Computed values

Ir$_4$ScY$_3$ (space group P4/mmm, No. 123); PBEsol (remark: without LO-TO splitting); highest optical phonon frequency at Γ: 297 cm⁻¹
Mg$_3$HgSe$_3$Te (space group P3m1, No. 156), (11-20)-plane biaxial strain: +2.4%; SOGGA (remark: without LO-TO splitting); highest optical phonon frequency at Γ: 282 cm⁻¹
epsilon-Cu3Sn (space group Pmmn), -3.6% biaxial strain in the (010) plane; HSE06 (remark: without LO-TO splitting); highest optical phonon frequency at Γ: 227 cm⁻¹
BiScS (space group P4/nmm, No. 129); HSE06 (remark: without LO-TO splitting); highest optical phonon frequency at Γ: 318 cm⁻¹
Al3BAs3Sb (space group P3m1), on the lattice of Al3BP3Sb; MACE-MPA-0 (machine-learned potential) (remark: without LO-TO splitting); highest optical phonon frequency at Γ: 468 cm⁻¹
Ta3W2Nb (space group P4/mmm); SG4 (remark: without LO-TO splitting); highest optical phonon frequency at Γ: 212 cm⁻¹
Al$_3$BNP$_3$ (space group Cm, No. 8); r²SCAN (remark: without LO-TO splitting); highest optical phonon frequency at Γ: 687 cm⁻¹
In5NP3As (space group Imm2), -3% uniaxial strain along [100], other dimensions held; PBEsol (remark: without LO-TO splitting); highest optical phonon frequency at Γ: 427 cm⁻¹
BiSb (space group R3m, No. 160); SevenNet-0 (machine-learned potential) (remark: without LO-TO splitting); highest optical phonon frequency at Γ: 96 cm⁻¹
NiAs-type NbS (space group P63/mmc), +1% uniaxial strain along [1-100]; r²SCAN (remark: without LO-TO splitting); highest optical phonon frequency at Γ: 377 cm⁻¹
In$_3$BN$_2$P$_2$ (space group P-4m2, No. 115); r²SCAN (remark: without LO-TO splitting); highest optical phonon frequency at Γ: 646 cm⁻¹
Ni3In (space group Pm-3m), -1% uniaxial strain along [110]; r²SCAN (remark: without LO-TO splitting); highest optical phonon frequency at Γ: 262 cm⁻¹